First-principles data

Crystal	System	Functional	Remark	Result
SiHCl* → SiH* + Cl* on Ir(111)	-	r2SCAN+rVV10//rev-vdW-DF2	not checked against measurements	ΔE_rxn (species adsorbed separately) -0.33 eV
the reaction SiH2Cl* → SiHCl* + H* on Mo(110)	-	rev-vdW-DF2	not checked against measurements	ΔE_rxn (species adsorbed separately) -0.42 eV
Ti(CH₂)(CH₃)* dissociation to Ti(CH₃)* + CH₂* on Si-terminated TiSi₂ (C54) (111)	-	r2SCAN+rVV10//rev-vdW-DF2	this method puts whole depositions too far uphill	ΔE_rxn (species adsorbed separately) 0.01 eV
the reaction Al(CH3)3Br* → Al(CH3)3* + Br* on Al-terminated γ-TiAl(110)	-	RPBE//rev-vdW-DF2	this method puts whole depositions too far uphill	ΔE_rxn (species adsorbed separately) -0.02 eV
clean Si(001)-2×1, strained by −3.0% in its plane	reaction Ge (second layer) + Si (top layer) → Ge (top layer) + Si (second layer) (direct exchange between the top two layers; the two bonded atoms swap places directly, with no adatom or vacancy to help), 2.22 nm² cell	RPBE//r2SCAN+rVV10	not checked against measurements; a bare dimer is flat rather than buckled in some state	energy change of the reaction -0.44 eV
bare W(110)	reaction HfCp(NMe2)3 → C11H22HfN3* + H* (by C-H scission; HfCp(NMe2)3 = (cyclopentadienyl)tris(dimethylamido)hafnium) at a full inhibitor layer of 1-hexyne (bound by BuCCH → C6H9* + ½ H2; 5.4 per nm²), less one molecule per cell,, 1.48 nm² cell	r2SCAN+rVV10	not checked against measurements; a product has no bond to the surface, and might desorb	adsorbed-product state energy with respect to the isolated reactants 0.15 eV
amorphous Si3N4 with 4.3 NH2 and 4.3 NH per nm²	reaction NH2* + ethanedithiol → C2H5S2* + NH3 (ethanedithiol = 1,2-ethanedithiol), 1.16 nm² cell	rev-vdW-DF2//r2SCAN+rVV10	not checked against measurements; its edge-sharing tetrahedra may be unusually reactive; one patch of a glass that a learned potential made; the gaseous product is hardly bound there; the slab has a lower form	adsorbed-product state energy with respect to the isolated reactants 0.05 eV
a-Al₂O₃ (7.2 OH/nm²)	reaction OH* + OctSH → C8H17S* + H2O (OctSH = 1-octanethiol), 2.22 nm² cell	optB88-vdW//r2SCAN+rVV10	not checked against measurements; one patch of a glass that a learned potential made; the slab has a lower form	adsorbed-product state energy with respect to the isolated reactants -0.57 eV; reaction energy from the separated reactants to the separated products -0.16 eV; energy of the separated products relative to the separated reactants, with surface annealing -0.32 eV; by-product desorption energy 0.41 eV
amorphous-phase MgAl₂O₄	reaction Al-O + H2O → Al-OH + H-O of one molecule with one Al-O bond, at one 1.82 Å bond picked as typical, with the attacked Al bonded to 5 O, and the leaving O to 2 Al and 1 Mg at angles of 98° and 116° to the bond	r2SCAN on r2SCAN+rVV10 geometries	the same calculation in r2SCAN+rVV10 missed its lab check on reaction energies; a learned potential made the glass; other bonds change too; the search is unsure in glasses with a metal; the molecule falls apart with no barrier; includes a lasting rearrangement of the glass	E(product) − E(empty glass) − E(free molecule) 0.49 eV
amorphous SiO2 with 4.1 Si-CH3 per nm²	etch step (*O)2Si(CH3)2 + HF(g) → (*O)2SiF(CH3) + CH4(g) (HF replacing CH3), at the Si that starts bonded to O at 1.64, O at 1.65, C at 1.84 and C at 1.85 Å, whose 1.84 Å bond breaks, 1.45 nm² cell	rev-vdW-DF2//r2SCAN+rVV10	not checked against measurements; may include the release of crowding strain; one patch of a glass that a learned potential made; one site of one small amorphous model	reaction energy from separated reactants to separated products -2.22 eV; energy of the adsorbed products relative to the separated reactants -2.29 eV; desorption energy of the gas-phase product 0.07 eV
clean Si(001)-2×1 terminated by a monolayer of Ge	reaction Bi (adatom) + Ge (top layer) → Bi (top layer) + Ge (adatom) (an adatom's exchange into the top layer), 2.36 nm² cell	rev-vdW-DF2//r2SCAN+rVV10	not checked against measurements	energy change of the reaction -0.30 eV
surface reaction SiH₂CH₂CHCH₂* → SiHCH₂CHCH₂* + H* on the Si-terminated IrSi(011) surface (axes b < a < c)	-	r2SCAN+rVV10//rev-vdW-DF2	not checked against measurements	ΔE_rxn (species adsorbed separately) -0.31 eV
bare TiN(100)	reaction RuCp2 → Ru(C5H5)* + C5H5* (dissociative adsorption), 1.16 nm² cell	rev-vdW-DF2//r2SCAN+rVV10	not checked against measurements	reaction energy relative to the separated reactants 0.07 eV; best-site reaction energy, separated reactants to product (best of the sites found) -1.49 eV
loss of one Br atom from adsorbed SiH₃Br to the surface, forming SiH₃* and Br*, on Si-terminated WSi₂(112) in the tetragonal phase	-	rev-vdW-DF2	not checked against measurements	ΔE_rxn (species adsorbed separately) -1.30 eV
the reaction cyclo[C(CHC)CCHCHCH]* → cyclo[C(CHC)CCCHCH]* + H* on Rh(211)	-	rev-vdW-DF2	not checked against measurements	ΔE_rxn (species adsorbed separately) 0.11 eV
reaction Ru(C6H6)(tmm)* + O* → Ru(tmm)* + cyclo[CH(O)CHCHCHCHCH]* on Ru(0001)	tmm: trimethylenemethane	optB88-vdW//rev-vdW-DF2	this method puts whole depositions too far uphill	ΔE_rxn (species adsorbed separately) -1.31 eV
reaction Ni(CH3CH(CH3)NCHCHNC(CH3)CH3)(iPr-dad)* → Ni(iPr-dad)* + CH3CH(CH3)NCHCHNC(CH3)CH3* on Ni/Si-terminated NiSi(111)	iPr-dad: 1,4-diisopropyl-1,4-diazabutadiene	r2SCAN+rVV10//rev-vdW-DF2	this method puts whole depositions too far uphill; the surface itself rearranges	ΔE_rxn (species adsorbed separately) -1.90 eV
otherwise H-covered Si(001)-2×1, with one C atom as the first atom's partner in its dimer	reaction Cl* + H* → HCl(g) (recombinative desorption) at neighbouring atoms of two dimers in one row (Si-Cl and Si-H), 2.36 nm² cell	rev-vdW-DF2//r2SCAN+rVV10	not checked against measurements; a state with two lone dangling bonds may have a lower, spin-polarized form	reaction energy with products at infinite separation 3.23 eV; energy change of reaction up to the adsorbed products 2.87 eV; product desorption energy 0.36 eV
CH₂CCCCH₂* → CH₂CC* + CH₂C* on Ru/Si-terminated RuSi(110) with the CsCl structure	-	r2SCAN+rVV10//rev-vdW-DF2	not checked against measurements	ΔE_rxn (species adsorbed separately) -0.19 eV
reaction acac* → CH3C(O)CHC(CH2)O* + H* on Al-terminated θ-CuAl2(001)	acac: acetylacetonate	rev-vdW-DF2	not checked against measurements; the surface itself rearranges	ΔE_rxn (species adsorbed separately) -0.05 eV
the reaction Co(PF3)4* → Co(PF3)3* + PF3* on Al/Co-terminated CoAl(110)	-	rev-vdW-DF2	this method puts whole depositions too far uphill	ΔE_rxn (species adsorbed separately) -1.39 eV
a-TiO₂ (4.1 OH/nm²)	reaction Mo(cht)(CO)3 → Mo(cht)(CO)2* + CO (Mo(cht)(CO)3 = tricarbonyl(cycloheptatriene)molybdenum), 1.46 nm² cell	HSE06-D3(BJ)//r2SCAN+rVV10	not checked against measurements; one patch of a glass that a learned potential made	adsorbed-product state energy with respect to the isolated reactants -0.04 eV; reaction energy from the separated reactants to the separated products 0.18 eV; by-product desorption energy 0.22 eV
elementary step cyclo[C(CH₂CH₃)CH₂CH₂CH₂CH₂]_ads → cyclo[C(CH₂CH₃)CH₂CH₂CH₂CH]_ads + H_ads at the Si-terminated NiSi₂(111) surface	-	rev-vdW-DF2	not checked against measurements	ΔE_rxn (species adsorbed separately) 0.34 eV
the reaction Rh(CH3CH(CH2)CH3)(CO)2* + H* → Rh(CO)2* + CH3CH(CH3)CH3* on Al/Rh-terminated RhAl(110)	-	rev-vdW-DF2	this method puts whole depositions too far uphill	ΔE_rxn (species adsorbed separately) -0.64 eV